Simulation summary

1. an O vacancy near the interface of amorphous HfO2 on amorphous In3GaZn2O8, 1.6 Å into the amorphous In3GaZn2O8 from interface 2, at a site bonded to 1 Hf + 2 In + 1 Zn: HSE06 (remark: one site in one model; shallow levels aren't counted; includes a wider rearrangement of the stack; a lower structure may be missing) stable charge q between the valence and conduction band edges of a-In$_{3}$GaZn$_{2}$O$_{8}$ 2 e
2. an O vacancy near the interface of amorphous Al2O3 on amorphous In3GaZn2O8, 1.1 Å into the amorphous In3GaZn2O8 from interface 1, at a site bonded to 1 Ga + 1 In + 1 Zn: TASK (remark: one site in one model; shallow levels aren't counted; a lower structure may be missing) stable charge q between the valence and conduction band edges of a-In$_{3}$GaZn$_{2}$O$_{8}$ 2 e